Computed values

trimethylsilylated α-cristobalite SiO2(101) with 2.4 OSiMe3 and 2.4 OH per nm², etch step (*O)Si(CH3)3 + SF4(g) → (*O)SiF(CH3)2 + CH3(SF3)(g) (SF4 replacing CH3), cell area 1.63 nm²; r2SCAN+rVV10; Bader charge of the reacting Si atom in the activated complex 3.04 e; Bader charge of the reacting C atom in the activated complex -0.54 e; Bader charge of the reacting S atom in the activated complex 2.35 e; Bader charge of the reacting F atom in the activated complex -0.79 e
a-Si3N4 with 4.3 NH2/nm² and 4.3 NH/nm², reaction Ru(chd)(CO)3 → RuC9H8O3(NH2)* (in which the surface's Si-N bond parts, with what it took from the surface in brackets; Ru(chd)(CO)3 = tricarbonyl(1,3-cyclohexadiene)ruthenium) at a full inhibitor layer of acetylacetone (enol) (bound by Hacac + NH2* → C5H7O2* + NH3; 3.4 per nm²), less one molecule per cell,, supercell area of 1.16 nm²; r2SCAN+rVV10 (remark: one patch of a glass that a learned potential made; the slab has a lower form); qB(reacting Si, TS) from Bader charge analysis 3.07 e; qB(reacting N, TS) from Bader charge analysis -1.37 e; qB(reacting C, TS) from Bader charge analysis 1.02 e; qB(reacting O, TS) from Bader charge analysis -1.41 e